At the BEEF-vdW on rescaled rev-vdW-DF2 geometries level, a layer of atomic F on the N-terminated ε-TaN(10-11) surface (9.5 F atoms/nm²) (remark: the same calculation in rev-vdW-DF2 missed its lab check on pure metals) shows an average F adsorption energy referenced to gaseous HF less half a H₂ molecule, negative if exothermic of -1.80 eV.